We ran DFT (LDA) on a neutral Cu interstitial in RbK5As2 (space group P3m1) (24-atom cell) and found that its theoretical E_LUMO − E_HOMO is 0.000 eV.
We ran hybrid DFT (HSE06) on Ga7N2P4As (space group Cm) and found that its theoretical E_LUMO − E_HOMO is 0.000 eV.